DFT results

Task: estimate the PBEsol result for intermetallic MoFeNi2 (Pmmm, #47) (+2% equibiaxial strain in (001)).
Answer: volume 12.0 Å³/atom

Q: What does PET-OMat-S (machine-learned potential) give for manganese iron phosphide (MnFeP2) (Pmn2_1, #31) (shear strain of +4.5% between the [001] and [100] directions)?
A: The energy relative to the unstrained cell is 9.851 meV/atom and the shear stress is 6.243 GPa.